Within r2SCAN, Er6C3Te2 (space group P-3m1) is found to have a r2SCAN resistivity of a square wire of width 8 nm at 300 K of 106.7 μΩ cm.

Within r2SCAN, Ac₂Hg₅ (space group Ibam, orthorhombic) is found to have a rigidity modulus of 13 GPa and a Young's modulus of elasticity of 35 GPa.

InSn₃Te₄ (space group P4/mmm, tetragonal) was studied in r2SCAN+rVV10, where its D_calc equals 6.52 g/cm3, its energy relative to competing phases equals 20 meV/atom, its cohesive energy equals 3.19 eV/atom and its Fermi-level density of states equals 0.19 per eV per atom.

The (021) facet of ScPtZn (space group Cmcm, orthorhombic) was studied in r2SCAN, where its surface energy per unit area equals 1.48 J/m².

Within r2SCAN, cubic perovskite strontium metasilicate is found to have an electronic dielectric permittivity ε_el (r2SCAN meta-GGA) of 3.67.

Within the Bethe-Salpeter equation (on r2SCAN's bands), Na₂CdS₂ (space group Ibam, orthorhombic) is found to have a lowest singlet exciton binding energy from the Bethe–Salpeter equation of 0.230 eV, an E(first bright exciton) − E(S_1) of 0.000 meV, a splitting between the lowest singlet and the first non-dark singlet of 0.000 meV, a total oscillator strength f_tot of the first bright exciton of 0.59 per nm³, a lowest bright exciton oscillator strength for optimally polarised light of 1.8 per nm³ and an exciton singlet–triplet splitting of 27.1 meV.

Within Boltzmann equation in r2SCAN+U, sodalite-type tetracalcium trialuminate is found to have a mean relative phonon linewidth at 300 K (BTE, r2SCAN+U) of 1.40 %.

The (210) facet of Zr₂N (space group P4₂/mnm, tetragonal) was studied in r2SCAN, where its surface energy per unit area equals 2.03 J/m².

YMoF₆ (space group R3̄, rhombohedral) was studied in HSE06 with independent particles, where its Abbe value based on the HSE06 electronic structure equals 70.2, its independent-particle optical dielectric constant from the HSE06 band structure equals 2.07 and its absorption coefficient α at λ = 193 nm from the HSE06 band structure equals 5.52 per μm.

Sr₂Ag₅Al₅ (space group Pmmm, orthorhombic) was studied in r2SCAN, where its cell volume per atom equals 20.4 Å^3/atom.

Ba₂Si₅N₈ (space group Pmn2₁, orthorhombic) was studied in DD-r2SCANH with spin-orbit coupling, where its computed energy band gap equals 4.86 eV. Experiment gives it an optical gap of 3.98 eV (approximate).

Within r2SCAN+rVV10, B₂S₂O₉ (space group C2, monoclinic) is found to have a D_calc of 2.81 g/cm3, an energy relative to competing phases of -56 meV/atom and a cohesive energy of 5.20 eV/atom.